Sn3VO5 (P21/c) was studied in r2SCAN+U+rVV10, where its formation enthalpy equals -1.8 eV per atom.